Crystal, Symmetry, System, Functional, Remark, Enthalpy of formation [eV atom⁻¹], observed
trigonal ordered Cd0.5Hg0.5S0.5Te0.5, "P3m1, no. 156", -, GGA-PBEsol, -, -0.32, -
orthorhombic Ta3W2C5, "Immm, no. 71", -, r²SCAN, -, -0.35, -
monoclinic CdHfRe2Fe2, "Pm, no. 6", -, AM05, doubtful: it includes the strain energy of another functional's geometry, -0.01, -
Cu4InGaAl2O8, P2/m, -, PBE+D3(BJ), doubtful: it includes the strain energy of another functional's geometry, -1.59, -
ferroelectric LiTaO3, -, -, GGA-PBE, doubtful: it includes the strain energy of another functional's geometry, -2.75, "formation enthalpy -1419.2 kJ/mol (hexagonal, 298 K)"
monoclinic ordered MgZnSi0.5Ge0.5O4, "Cm, no. 8", -, LDA, doubtful: it includes the strain energy of another functional's geometry, -2.37, -
monoclinic W2MoS3Se3, "Cm, no. 8", "2D sheet, thickness 1 layer", PET-OMAD-S (machine-learned potential), doubtful: it includes the strain energy of another functional's geometry, -0.77, -
orthorhombic AgCu3O2, "Cmce, no. 64", -, MACE-MPA-0+D3(BJ) (machine-learned potential), -, -0.35, -
orthorhombic In6P4SbAs, "C222, no. 21", -, r2SCAN+D4, doubtful: it includes the strain energy of another functional's geometry, -0.31, -
tetragonal ordered W0.5Mo0.5VO5, "P-4, no. 81", -, PBE+D3(BJ), -, -2.13, -
hexagonal ordered Hf0.75Zr0.25NbN2, "P-6m2, no. 187", -, r²SCAN, -, -1.55, -
monoclinic Mg2SnBr6, "C2/m, no. 12", -, r2SCAN+D3(BJ), doubtful: it includes the strain energy of another functional's geometry, -1.58, -
TiMo5, P2/m, -, MACE-MPA-0 (machine-learned potential), -, -0.10, -
monoclinic Hf2ZrSe6, "C2/m, no. 12", "2D sheet, thickness 1 layer", PBE+D3(BJ), -, -1.23, -
Sn3ZnO4, Pmm2, -, r²SCAN, doubtful: it includes the strain energy of another functional's geometry, -1.37, -
CdZnGeO4, Imma, -, r²SCAN, doubtful: it includes the strain energy of another functional's geometry, -1.63, -
monoclinic Si2GeN4, "P2_1/m, no. 11", -, GGA-PBE, doubtful: it includes the strain energy of another functional's geometry, -0.65, -
trigonal MnFeNi, "P3m1, no. 156", -, GGA-PBEsol, -, 0.01, -
FeB-type HfSi, -, -, GGA-PBEsol, doubtful: it includes the strain energy of another functional's geometry, -0.89, "formation enthalpy -34 kcal/mol (298 K, listed as formation energy)"
rhombohedral TiZrNTe2, "R3m, no. 160", "2D sheet, thickness 1 layer", r²SCAN, doubtful: it includes the strain energy of another functional's geometry, -1.12, -
monoclinic ordered Al0.5In0.3Ga0.2As, "Pm, no. 6", -, LAK, -, -0.50, -
monoclinic SnSSe, "Cm, no. 8", "2D sheet, thickness 1 layer", PBE+D3(BJ), -, -0.37, -
theta-Al2O3, C2/m, -, revPBE, doubtful: it includes the strain energy of another functional's geometry, -2.76, "Al2O3 (α, R-3c): formation enthalpy -1675.7 kJ/mol"
tetragonal ordered CdS0.5Se0.5, "P4/nmm, no. 129", -, r²SCAN, -, -0.69, -